Computed values

Formula	Space group	System	Method	Remark	Result
NaBa3BiO6	R-3c	-2% uniaxial strain along [1-100]	LDA	doubtful	mh* (harmonic average over directions) 2.029 mₑ
alpha-quartz SiO2	-	-	PBE	doubtful	mh* (harmonic average over directions) 3.464 mₑ
CdAlS2Cl	P2/m	-	LDA	-	mh* (harmonic average over directions) 0.777 mₑ; Hill-averaged shear modulus GH 21.44 GPa; E_VRH 56.48 GPa; ν_VRH 0.317; longitudinal wave velocity of the polycrystalline aggregate 4.665 km/s
La2YTaO7	Cmmm	-	PBE	-	mh* (harmonic average over directions) 2.117 mₑ
ordered NaTa0.5Nb0.5O3	R3	-	PBE	doubtful	mh* (harmonic average over directions) 2.588 mₑ
BaMg2P2	P-3m1	+2.25% biaxial strain in the (0001) plane, other dimensions held	LDA	-	mh* (harmonic average over directions) 0.355 mₑ
Sr2HfTiO6	Pmm2	+2% uniaxial strain along [010], other dimensions held	PBEsol	doubtful	mh* (harmonic average over directions) 1.473 mₑ
ZrGe3O8	C2/m	at 6 GPa	PBE	-	mh* (harmonic average over directions) 1.548 mₑ
CuScW2O8	P2	-	PBEsol	doubtful	mh* (harmonic average over directions) 2.130 mₑ
Ta3VSe10	Amm2	-	PBE+U	-	mh* (harmonic average over directions) 0.740 mₑ
ScGe2SbSe5	P3m1	-	LDA	-	mh* (harmonic average over directions) 0.582 mₑ; Hill-averaged shear modulus GH 33.92 GPa; E_VRH 84.08 GPa; C11 110.9 GPa; C12 30.42 GPa
AgInSSe	Cc	on the lattice of AgGaSSe	PBEsol	-	mh* (harmonic average over directions) 0.204 mₑ